Au3Cu4InSn8 (P3m1) | BEEF-vdW | near-Fermi-level density of states (DOS, window half-width ≈ 0.4 eV): 0.405 states/eV per atom
Sc3Cu3SiGe2 (P31m), Pt_{Cu}, sublattice concentration 1/9 | HSE12 | near-Fermi-level density of states (DOS, window half-width ≈ 0.4 eV): 0.162 states/eV per atom
ScHf3Al8 (Cm), Cd_{Al} (site 2 of 4), sublattice concentration 1/24 | optB88-vdW | near-Fermi-level density of states (DOS, window half-width ≈ 0.4 eV): 0.376 states/eV per atom
Ba4SrB3N6 (Im-3m), Cs substituting for Ba, 1 in 8 | OFR2 | near-Fermi-level density of states (DOS, window half-width ≈ 0.4 eV): 0.405 states/eV per atom
CeNiGa6 (P4/mmm), neutral Ni-on-Ga antisite (next to 5 Ga), 32-atom cell | HSEsol (remark: doubtful: a missing or small moment may come from starting with too little spin, or none) | near-Fermi-level density of states (DOS, window half-width ≈ 0.4 eV): 0.509 states/eV per atom
Ge6Si5C (Pm), neutral Si-on-Ge antisite (site 5 of 6), 72-atom cell | r2SCAN+SOC | near-Fermi-level density of states (DOS, window half-width ≈ 0.4 eV): 0.052 states/eV per atom
LaAg5Zn7 (C2) | DFT (r2SCAN) | near-Fermi-level density of states (DOS, window half-width ≈ 0.4 eV): 0.446 states/eV per atom
Y2Ni4ZnAs3 (P-4m2), Vac_{As}^{0} (4-fold site), 30 atoms/cell | TASK | near-Fermi-level density of states (DOS, window half-width ≈ 0.4 eV): 0.559 states/eV per atom
CrZn6 (I4/mmm), Ni substituting for Zn (site 1 of 2), 1 in 24 | r2SCAN+rVV10 | near-Fermi-level density of states (DOS, window half-width ≈ 0.4 eV): 0.361 states/eV per atom | spin polarisation near the Fermi level: 1.29 % | total spin moment per cell: 0.919 μB | maximum local spin moment: 3.065 μB
YSi2 (P6/mmm), As substituting for Si, 4.17% As | DFT (r2SCAN) | near-Fermi-level density of states (DOS, window half-width ≈ 0.4 eV): 0.487 states/eV per atom
BaZnIn (C2/m), Zn_{i}^{0}, 24 atoms/cell | DFT (r2SCAN) | near-Fermi-level density of states (DOS, window half-width ≈ 0.4 eV): 0.555 states/eV per atom
TaNbFe2B2 (Amm2), neutral Ta vacancy, 30-atom cell | v2-sregTM | near-Fermi-level density of states (DOS, window half-width ≈ 0.4 eV): 0.455 states/eV per atom | spin polarisation near the Fermi level: -12.86 % | total spin moment per cell: 21.24 μB | maximum local spin moment: 2.472 μB
CaIr2Sn2 (P4/nmm), Ir_{Sn}^{0} (4-fold site), 30 atoms/cell | r2SCAN+SOC | near-Fermi-level density of states (DOS, window half-width ≈ 0.4 eV): 0.493 states/eV per atom
MoN (P63/mmc), Cl substituting for N, 6.25% Cl | OFR2 | near-Fermi-level density of states (DOS, window half-width ≈ 0.4 eV): 0.485 states/eV per atom
ScAsTe (P4/nmm), P_{As}, sublattice concentration 1/8 | DFT (LDA) | near-Fermi-level density of states (DOS, window half-width ≈ 0.4 eV): 0.312 states/eV per atom
Rh3Al (P4/mbm) | DFT (r2SCAN) | near-Fermi-level density of states (DOS, window half-width ≈ 0.4 eV): 0.800 states/eV per atom
Ni2ZrGe2 (I4/mmm), Zn_{Ge}, sublattice concentration 1/10 | DFT (r2SCAN) | near-Fermi-level density of states (DOS, window half-width ≈ 0.4 eV): 0.671 states/eV per atom
Hf2Au2In (P42/mnm), Sn substituting for In, 1 in 8 | hybrid DFT (HSE06) | near-Fermi-level density of states (DOS, window half-width ≈ 0.4 eV): 0.433 states/eV per atom
Ti2Ga (I4/mmm), Zr_{Ti}, sublattice concentration 1/18 | BEEF-vdW | near-Fermi-level density of states (DOS, window half-width ≈ 0.4 eV): 0.857 states/eV per atom
YPd2Si (P63/mmc), Vac_{Si}^{0}, 32 atoms/cell | DFT (r2SCAN) | near-Fermi-level density of states (DOS, window half-width ≈ 0.4 eV): 0.508 states/eV per atom
Cu2HgGeS2Te2 (Fmm2) | DFT (r2SCAN) (remark: doubtful: the average over energy may be far from the value at the Fermi level itself, and can even change the other way) | near-Fermi-level density of states (DOS, window half-width ≈ 0.4 eV): 0.160 states/eV per atom
InGa3AsSb3 (Cm), Vac_{Sb}^{0} (next to 5 Ga and 2 Sb), 32 atoms/cell | DFT-PBEsol | near-Fermi-level density of states (DOS, window half-width ≈ 0.4 eV): 0.410 states/eV per atom
Si5C (P2/m), Vac_{Si}^{0} (site 5 of 5), 48 atoms/cell | DFT (r2SCAN) | near-Fermi-level density of states (DOS, window half-width ≈ 0.4 eV): 0.114 states/eV per atom
Au8Sn (I4/mmm) | DFT-PBEsol | near-Fermi-level density of states (DOS, window half-width ≈ 0.4 eV): 0.332 states/eV per atom